Simulation summary

| compound | symmetry | system | functional | remark | result |
|---|---|---|---|---|---|
| CaIn₂Pd₄Sr | P6̄m2 | V_In⁰, 32-atom cell | r²SCAN | - | average outward relaxation of the first-neighbor shell around the defect -0.044 Å; max. displacement of host atoms 0.082 Å |
| SrCuBi | P63/mmc | - | MACE-MPA-0 (machine-learned potential) | - | volume per atom 28.0 A^3/atom |
| AuBaO₂ | P6₃/mmc | - | GGA-PBEsol | - | stiffness matrix element C44 6.40 GPa; isotropic Poisson ratio (VRH) 0.403; longitudinal acoustic velocity (polycrystalline average) 3.140 km/s; transverse acoustic velocity v_T in polycrystalline form 1.268 km/s; Θ_D (elastic) 151.3 K |
| Y3RhIn2Al3 | P-62m | (10-10) surface, 12.3 Å film | optB88-vdW | - | work function 3.68 eV |
| AgAl₂AuO₄ | P6̄m2 | (112̄0) surface, 5.8 Å film | GGA-PBEsol | - | E_surf 1.30 J m-2 |
| CaCl₆CsSb | P312 | V_Cl⁰, 27-atom cell, from the pure elements | GGA-PBEsol | - | E_f 2.92 eV |
| LiSr2AgO4 | P4/mmm | neutral Ag vacancy, 32-atom cell | PBE0 | - | theoretical E_gap (HOMO-LUMO) 1.789 eV; total magnetization of the cell 3 μB; maximum local spin moment 0.667 μB |
| BaCa2ZnSe4 | Cmcm | neutral Se vacancy (next to 4 Ca), 32-atom cell | r²SCAN | doubtful: the moment doesn't fit the electron count, so bands are partly filled on this k-mesh | total magnetization of the cell 0.889 μB; maximum local spin moment 0.033 μB |
| La6Pd9Au3Si2Sb10 | C222 | close pair | optB88-vdW | - | D(E) averaged from about 0.4 eV below to about 0.4 eV above E_F 0.373 states/eV per atom |
| Li₂Na₂PbSb₂ | R3̄m | - | GGA-PBEsol | - | volume per atom 25.3 A^3/atom |
| Al₂In₃PSb₄ | Cm | (010) surface, 8.8 Å film | MS-PBEl | doubtful: it includes the strain energy of another functional's geometry | E_surf 0.41 J m-2 |
| Ba10Sr5O14Br | C2 | - | r²SCAN | - | theoretical widest band gap in the vicinity of the Fermi level 2.641 eV; theoretical E_gap (HOMO-LUMO) 0.000 eV |